| compound | symmetry | functional | result |
|---|---|---|---|
| SiClF2 | P-1 | HSE06 | calculated energy gap 2.89 eV |
| Mo2Se | P4/nmm, no. 129 | r2SCAN+rVV10 | E_f -0.14 eV/atom |
| Hf4In5Al | P4/m, no. 83 | r²SCAN | width of the photon-energy range with indefinite permittivity 0.00 eV; C* value in CIELAB colour space 2; CIELAB L* 76; CIE a* 1; color coordinate b* -1; plasma energy (minimum over polarisation directions) 3.09 eV |
| CsAsF4 (cesium tetrafluoroarsenate(III)) | P2_1, no. 4 | r²SCAN | mass per unit volume 3.76 g/cm³; decomposition energy ΔE_d (compound minus competing phases) -17 meV/atom; cohesive energy 3.76 eV/atom |